First-principles data

Crystal	Space group	System	Method	Remark	Result
WAl2As4	P1, no. 1	-	r2SCAN+rVV10	-	ρ 6.14 g cm⁻³; formation energy ΔEcp relative to the most competing phases 105 meV per atom; cohesive energy per atom 4.30 eV per atom; DOS at EF 0.11 per eV per atom
NaZnAs	P4/nmm, no. 129	-	r²SCAN	-	heat of formation -0.54 eV per atom
Ac2NI3	P-1, no. 2	-	G₀W₀@r2SCAN	-	calculated difference between the direct and fundamental G0W0 band gaps without excitonic effects 0.04 eV
Co4Fe8V3O18(PO4)3	C2	-	r2SCAN+U	-	formation energy ΔEcp relative to the most competing phases 33 meV per atom
Li2NbO3	Immm	-	r²SCAN	-	ρ 4.69 g cm⁻³; formation energy ΔEcp relative to the most competing phases 82 meV per atom; cohesive energy per atom 5.56 eV per atom; DOS at EF 0.22 per eV per atom
Th2Fe2In	Cmmm, no. 65	-	r²SCAN	-	ρ 9.87 g cm⁻³; formation energy ΔEcp relative to the most competing phases 57 meV per atom; cohesive energy per atom 4.84 eV per atom; DOS at EF 0.83 per eV per atom
Ti3CrCo4Si4	Pm, no. 6	-	r²SCAN	-	heat of formation -0.66 eV per atom
AgSn2Bi3	P4bm, no. 100	-	r2SCAN+rVV10	-	net magnetization 0.00 μB/atom
InSi	P-3m1	-	r²SCAN	-	heat of formation 0.01 eV per atom
CaAl5P3	R3m, no. 160	-	r²SCAN	-	volume per atom 21.9 Å3/atom
La2FeRhTe6	P21/m, no. 11	-	r2SCAN+rVV10	the magnetic order is undecided	net magnetization 0.00 μB/atom
Sc2MnAlBi	P63/mmc	-	r2SCAN+rVV10	-	ρ 5.81 g cm⁻³; formation energy ΔEcp relative to the most competing phases 130 meV per atom; cohesive energy per atom 4.10 eV per atom; DOS at EF 0.48 per eV per atom
Sn5Si	P-1, no. 2	-	r²SCAN	-	volume per atom 32.8 Å3/atom
CuBeO2	P42/mmc, no. 131	double counting: following, bands: r2scan, kelvin: 600	r2SCAN+DMFT at 600 K	-	relative DMFT spectral weight of the magnetic ions at the poorer gap edge (taken as 0 for no gap or a gap set by a wide band) 43 %
(102)-oriented WIr surface	Pnma, no. 62	-	r²SCAN	-	WF 4.77 eV
Rh4SbTe3	P63/mmc	-	r2SCAN, Reuss's bound at 300 K	-	BR (300 K, r2SCAN) 130.6 GPa